At the harmonic transition-state theory on RPBE//rev-vdW-DF2 level, the elementary step cyclo[CH(O)CHCH2CH2CHCH]* → cyclo[CH(O)CHCHCH2CHCH]* + H* on the Ir(100) surface shows a log₁₀ of the forward rate constant k_f (s⁻¹) at 200 °C of 8.5, a log₁₀ of the forward rate constant k_f (s⁻¹) at 300 °C of 9.2, a log₁₀ of the forward rate constant k_f (s⁻¹) at 400 °C of 9.7 and a log10 k_b (s⁻¹ per site, unit coverages) at 300 °C of 4.7.
According to HSE06+D3(BJ)//r2SCAN+rVV10, W_4 on clean monoclinic ZrO2(-111) (most favorable adsorption geometry found, cluster unreacted with the surface) (remark: the same calculation in r2SCAN+rVV10 missed its lab check; rests on an intact structure that is metastable against reacting with the surface) has an E_b/n relative to isolated adatoms (positive = attractive) of 2.61 eV and a reaction energy for dissociation into adsorbed fragments of 2 and 2 atoms of 4.79 eV.